DFT results

Task: estimate the r2SCAN+rVV10 result for SnCrKSe$_4$ (space group Pm).
Answer: V$_{zz}$(K) -1.99 ×10²¹ V/m², quadrupole asymmetry parameter for potassium 0.30, unsigned quadrupole coupling constant (QCC) of K 2.91 MHz, K NQR frequency ν$_{NQR}$ (highest line) 1.48 MHz, V$_{zz}$(Cr) -0.58 ×10²¹ V/m² and quadrupole asymmetry parameter for chromium 0.72

Q: What does DFT (r2SCAN) give for ZrPaLiS$_4$ (space group Imma)?
A: The V$_{zz}$(Li) is -0.03 ×10²¹ V/m², the V$_{zz}$(Zr) is 2.70 ×10²¹ V/m², the quadrupole asymmetry parameter for zirconium is 0.13, the unsigned quadrupole coupling constant (QCC) of Zr is 11.5 MHz and the Zr NQR frequency ν$_{NQR}$ (highest line) is 3.43 MHz.

Q: What does DFT (r2SCAN) give for Rh$_5$Y$_2$Sb$_2$ (space group P4/mmm)?
A: The V$_{zz}$(Sb) is 19.0 ×10²¹ V/m², the quadrupole asymmetry parameter for antimony is 0.00, the unsigned quadrupole coupling constant (QCC) of Sb is 250 MHz and the Sb NQR frequency ν$_{NQR}$ (highest line) is 74.9 MHz.

Q: What does DFT (r2SCAN) give for CuRhZr (space group Imm2)?
A: The V$_{zz}$(Zr) is 3.19 ×10²¹ V/m², the quadrupole asymmetry parameter for zirconium is 0.71, the unsigned quadrupole coupling constant (QCC) of Zr is 13.6 MHz, the Zr NQR frequency ν$_{NQR}$ (highest line) is 3.77 MHz, the V$_{zz}$(Rh) is -11.4 ×10²¹ V/m² and the quadrupole asymmetry parameter for rhodium is 0.32.

Q: What does r2SCAN+U give for MnZnF$_5$ (space group P2$_1$/c)?
A: The V$_{zz}$(Zn) is 3.04 ×10²¹ V/m², the quadrupole asymmetry parameter for zinc is 0.19, the unsigned quadrupole coupling constant (QCC) of Zn is 8.98 MHz, the Zn NQR frequency ν$_{NQR}$ (highest line) is 2.67 MHz, the V$_{zz}$(Mn) is -5.31 ×10²¹ V/m² and the quadrupole asymmetry parameter for manganese is 0.18.

Q: What does r2SCAN+rVV10 give for Ba$_2$SbO$_2$SBr (space group P2$_1$/m)?
A: The V$_{zz}$(Sb) is -33.8 ×10²¹ V/m², the quadrupole asymmetry parameter for antimony is 0.12, the unsigned quadrupole coupling constant (QCC) of Sb is 443 MHz, the Sb NQR frequency ν$_{NQR}$ (highest line) is 133 MHz, the V$_{zz}$(O) is 8.21 ×10²¹ V/m² and the quadrupole asymmetry parameter for oxygen is 0.11.

Q: What does DFT (r2SCAN) give for Sn$_2$Au$_5$Sr (space group Immm)?
A: The V$_{zz}$(Sr) is 4.70 ×10²¹ V/m², the quadrupole asymmetry parameter for strontium is 0.01, the unsigned quadrupole coupling constant (QCC) of Sr is 34.6 MHz, the Sr NQR frequency ν$_{NQR}$ (highest line) is 5.77 MHz, the V$_{zz}$(Sn) is 11.5 ×10²¹ V/m² and the quadrupole asymmetry parameter for tin is 0.45.

Q: What does DFT (r2SCAN) give for WTa$_4$GeB$_2$ (space group I4/mcm)?
A: The V$_{zz}$(Ta) is -9.73 ×10²¹ V/m², the quadrupole asymmetry parameter for tantalum is 0.56, the unsigned quadrupole coupling constant (QCC) of Ta is 746 MHz, the Ta NQR frequency ν$_{NQR}$ (highest line) is 155 MHz, the V$_{zz}$(W) is 13.6 ×10²¹ V/m² and the quadrupole asymmetry parameter for tungsten is 0.00.

Q: What does DFT (r2SCAN) give for Mg5Nb3N8 (space group R-3m)?
A: The V$_{zz}$(Nb) is 4.13 ×10²¹ V/m², the quadrupole asymmetry parameter for niobium is 0.09, the unsigned quadrupole coupling constant (QCC) of Nb is 31.9 MHz and the Nb NQR frequency ν$_{NQR}$ (highest line) is 5.32 MHz.

Q: What does DFT (r2SCAN) give for SrSbO2Te (space group Cmcm)?
A: The V$_{zz}$(Te) is -44.8 ×10²¹ V/m² and the quadrupole asymmetry parameter for tellurium is 0.13.

Task: estimate the DFT (r2SCAN) result for La$_{12}$Si$_5$Bi (space group Immm).
Answer: V$_{zz}$(Bi) 23.9 ×10²¹ V/m², quadrupole asymmetry parameter for bismuth 0.03, unsigned quadrupole coupling constant (QCC) of Bi 244 MHz and Bi NQR frequency ν$_{NQR}$ (highest line) 40.7 MHz

Q: What does DFT (r2SCAN) give for GaRhTa (space group P6$_3$/mmc)?
A: The V$_{zz}$(Ta) is -6.33 ×10²¹ V/m², the quadrupole asymmetry parameter for tantalum is 0.00, the unsigned quadrupole coupling constant (QCC) of Ta is 485 MHz, the Ta NQR frequency ν$_{NQR}$ (highest line) is 104 MHz, the V$_{zz}$(Rh) is 5.96 ×10²¹ V/m² and the quadrupole asymmetry parameter for rhodium is 0.00.